[rev-vdW-DF2] Ru(acac)3* → Ru(acac)2* + acac* on O-precovered Ru(101̄5) (5.9 O/nm²), 1.69 nm² cell, acac: acetylacetonate (remark: the layer rearranges into a higher form than its reference, and a lower one may exist; the search may have missed a lower arrangement of the layer): Ru-O distance in the transition state (breaking bond) = 2.78 Å, magnitude of the transition state's imaginary frequency (rigid slab) = 137 cm-1, net Bader charge on the adsorbate in the transition state = -0.72 e, zero-point correction to the forward barrier = -0.04 eV